* the reaction Ru(EtCp)(dmpd)* → Ru(EtCp)* + dmpd* on Ru(10-15) precovered with 11.8 H per nm², 1.69 nm² cell, dmpd: 2,4-dimethylpentadienyl: RPBE//rev-vdW-DF2 (remark: the clean surface was searched harder than the layer) ΔΔE_TS (covered − clean, each vs. gas phase) 1.96 eV
* the reaction MoF5* → MoF4* + F* on Mo(110) precovered with 10.7 CO per nm², 1.12 nm² cell: optB88-vdW//rev-vdW-DF2 (remark: the same calculation in rev-vdW-DF2 missed its lab check on clean surfaces' barriers; it binds differently on the clean surface) ΔΔE_TS (covered − clean, each vs. gas phase) 2.85 eV
* reaction Ir(MeCp)(cod)* → Ir(MeCp)* + cod* on Ir(111) precovered with 1.2 (MeCp) per nm², 1.61 nm² cell, cod: 1,5-cyclooctadiene: rev-vdW-DF2 (remark: this method missed its lab check on clean surfaces' barriers; a lower path, on which other bonds change too, may exist; DFT didn't follow the whole path; it binds differently on the clean surface; the clean surface's value is doubtful) ΔΔE_TS (covered − clean, each vs. gas phase) 0.57 eV
* RhCl3* dissociation to RhCl2* + Cl* on Si/Rh(111) with 9.9 Si atoms/nm², surface cell area 1.01 nm²: RPBE//rev-vdW-DF2 (remark: the clean surface's value is doubtful) ΔΔE_TS (covered − clean, each vs. gas phase) -2.44 eV